Calculated properties

La2GaP (space group Cmcm) by r2SCAN+rVV10 -> minimum Ga–Ga interatomic distance 2.61 Å, shortest La–P bond length 2.95 Å
C₇H₉NO (space group P2₁/c) by r2SCAN+rVV10 -> electron band mass 2.80 m_0
AmFr₃Sb₂O₆ (space group P-3m1) by r2SCAN shifted to the HSE06 gap -> refractive index at 589 nm (E ⊥ c) 1.95, nc(589 nm) 1.85
CuNdOTe (space group P4/nmm) by r2SCAN shifted to the HSE06 gap (remark: 4f levels left out) -> calculated onset energy in excess of the band gap Eg 0.60 eV, photon energy at which the direct absorption coefficient reaches 10 μm⁻¹ 3.22 eV, 589 nm absorption coefficient due to k-conserving transitions 0.00 per μm, photovoltaic efficiency limit of a 0.5 μm film from direct optical transitions 5.8 %
In₁₁PtLa₃ (space group P4/mmm) by r2SCAN -> R(450 nm) 63 %, R(550 nm) 70 %, R(633 nm) 71 %, R(650 nm) 70 %
MnLi₂F₅ (space group C2/c) by r2SCAN+U -> shear elastic modulus 27.5 GPa, elastic modulus 71.0 GPa, Poisson's ratio 0.29, ρ_calc 3.24 g cm⁻³, K 55.4 GPa, elastic anisotropy index Aᵁ 0.52
NaCrCO₇S (space group P2₁) by r2SCAN+U -> magnetic moment per atom 0.0 μ_B/atom
SnPdNd (space group P-62m) by r2SCAN -> principal EFG component Vzz at the Sn site 9.75 ×10²¹ V/m², EFG asymmetry parameter η at the Sn site 0.29